ωB97M-V/SMD//B3LYP-D4 run on third intermediate in the aqueous cleavage of the Si-O bond of Si(OSiH3)3-OSiH3 (a cluster model of SiO2) by two HF, 3 further explicit waters, etchant at 1 mol/L, its parts already together, associative path; at this point: adduct finished: Si-O Wiberg bond order (bond to the leaving group) = 0.31, intrinsic atomic orbital charge on the central Si = 1.92 e, intrinsic atomic orbital charge on the leaving O = -0.84 e, Si-F Wiberg bond order (new bond) = 0.52